DFT results

formula	symmetry	system	theory	remark	result
trigonal ZrTiGeO6	P321, no. 150	-	DFT-PBEsol	-	modulus of rigidity 83 GPa; Young's modulus of elasticity 220 GPa
orthorhombic niobium manganese silicide Nb2Mn4Si5	Ibam, no. 72	(100) facet	DFT (r2SCAN)	on (100), N next to Mn, H to Nb	NH3 dissociation barrier starting from the gas-phase molecule at the r2SCAN level 0.06 eV; r2SCAN activation energy for dissociation of adsorbed NH3 1.24 eV; NH3 dissociation TS energy (r2SCAN) 0.06 eV
monoclinic ordered In0.25Ga0.75N	Cm, no. 8	-	r2SCAN+rVV10	-	atomic volume 12.3 Å³ per atom
cubic neodymium cobalt silicide NdCoSi	P213, no. 198	-	r2SCAN+rVV10	-	density 6.81 g/cc; energy relative to competing phases 91 meV atom⁻¹; DOS at the Fermi level 0.36 per eV per atom
rhombohedral potassium protactinium arsenide KPaAs2	R-3m, no. 166	-	r2SCAN+rVV10	-	modulus of rigidity 26 GPa; Young's modulus of elasticity 66 GPa
BiMgO(PO4)	P21/c	-	DFT (r2SCAN)	-	density 5.66 g/cc; energy relative to competing phases -22 meV atom⁻¹; cohesive energy 5.05 eV/atom
tetragonal Ag8Mg3PdSi4Se16	P-4m2, no. 115	-	HSEsol	-	density 5.16 g/cc
tetragonal magnesium scandium zirconium nitride Mg6ScZr5N12	I-4m2, no. 119	-	DFT (r2SCAN)	-	density 4.96 g/cc; energy relative to competing phases 42 meV atom⁻¹; cohesive energy 5.72 eV/atom; DOS at the Fermi level 0.23 per eV per atom